First-principles data

DFT-r2SCAN predicts that La2CuSiN4 [P21/m] has a net magnetic moment μ of 0.1 μB/atom.